We ran r2SCAN on wurtzite AlN with Ca on 25% of the cation sites and Sn on 25% of the cation sites (stress-free, one quasi-random Al24Ca12Sn12N48 cell) (remark: not checked against measurements) and found that its unit-cell edge length a is 3.377 Å and its c is 5.328 Å.

When rutile TiO2 with 2 Al for Ti and 1 O vacancy in 8 formula units (lowest arrangement found, (110) film clamped to the lattice of IrO2, space group Cm, the ideal rutile cell's axes a ≤ b) is calculated with LDA (remark: not checked against measurements; the film keeps a shear from its dopants' order), the unit-cell edge length a is 4.415 Å, the lattice parameter b is 4.415 Å and the lattice constant c is 3.140 Å.

When NaCl-type CaO with 8 Sr substituted for Ca per 16 formula units (stress-free P1 structure, one SQS configuration, axes of the pseudocubic cell with a ≤ b ≤ c) is calculated with r2SCAN+rVV10 (remark: not checked against measurements), the unit-cell edge length a is 4.969 Å, the lattice parameter b is 4.970 Å, the lattice constant c is 4.970 Å, the Vf.u. is 30.68 Å^3 and the largest absolute difference between a cell angle and 90° is 0.1 deg.